Simulation summary

We ran optB88-vdW//r²SCAN+rVV10 on 1-octanethiol adsorbed on clean Mo(110) surface (1.54 nm² supercell) (remark: not checked against measurements) and found that its ΔE_ads for the molecularly adsorbed state (negative = stable) is -2.32 eV.

When bis(ethylbenzene)molybdenum adsorbed on a full inhibitor layer of trimethoxy(propyl)silane (bound by Si(nPr)(OMe)3 + H* → SiC5H13O2* + CH4O; 2.8 per nm²), less one molecule per cell, on amorphous SiO2 with 4.1 OH per nm² (1.45 nm² cell) is calculated with HSE06-D3(BJ)//r²SCAN+rVV10 (remark: not checked against measurements; one patch of a glass that a learned potential made; the slab has a lower form), the ΔE_ads for the molecularly adsorbed state (negative = stable) is -0.93 eV.

We ran optB88-vdW//r²SCAN+rVV10 on RuO4 adsorbed on a full inhibitor layer of 1,3-dimethylimidazol-2-ylidene (bound by IMe → C5H7N2* + ½ H2; 3.4 per nm²), less one molecule per cell, on bare Cu(111) (1.48 nm² cell) (remark: not checked against measurements; the inhibitors move aside, over an unknown barrier) and found that its ΔE_ads for the molecularly adsorbed state (negative = stable) is -3.14 eV.

We ran rev-vdW-DF2//r²SCAN+rVV10 on tricarbonyl(trimethylenemethane)ruthenium adsorbed on a full inhibitor layer of acetic acid (bound by AcOH + NH2* → C2H3O2* + NH3; 4.3 per nm²), less one molecule per cell, on NH2/NH-terminated amorphous Si3N4 (4.3 NH2/nm², 4.3 NH/nm²) (1.16 nm² supercell) (remark: not checked against measurements; one patch of a glass that a learned potential made; the slab has a lower form) and found that its ΔE_ads for the molecularly adsorbed state (negative = stable) is -0.54 eV.

We ran optB88-vdW//r²SCAN+rVV10 on (dimethylamino)trimethylsilane adsorbed on a-TiO2 with a surface OH coverage of 4.1 per nm² (1.46 nm² supercell) (remark: not checked against measurements; one patch of a glass that a learned potential made) and found that its ΔE_ads for the molecularly adsorbed state (negative = stable) is -1.27 eV.

When pentakis(dimethylamido)tantalum adsorbed on a full inhibitor layer of aniline (bound by aniline → C6H6N* + ½ H2; 2.0 per nm²), less one molecule per cell, on clean W(110) surface (1.48 nm² supercell) is calculated with rev-vdW-DF2//r²SCAN+rVV10 (remark: not checked against measurements), the ΔE_ads for the molecularly adsorbed state (negative = stable) is -1.03 eV.

When HfCl4 adsorbed on a full inhibitor layer of butanal (bound by butanal → C4H7O* + ½ H2; 3.8 per nm²) on clean Ru(0001) surface (1.57 nm² supercell) is calculated with rev-vdW-DF2//r²SCAN+rVV10 (remark: not checked against measurements; it binds more strongly between the inhibitors), the ΔE_ads for the molecularly adsorbed state (negative = stable) is -0.42 eV.

When Mo(C6H6)2 adsorbed on a full inhibitor layer of butanethiol (bound by BuSH → C4H9S* + ½ H2; 5.6 per nm²) on bare TiN(100) (1.78 nm² cell) is calculated with optB88-vdW//r²SCAN+rVV10 (remark: not checked against measurements; a structure isn't fully relaxed; its electronic state is in doubt; the reference layer relaxed to a lower form), the ΔE_ads for the molecularly adsorbed state (negative = stable) is -0.46 eV.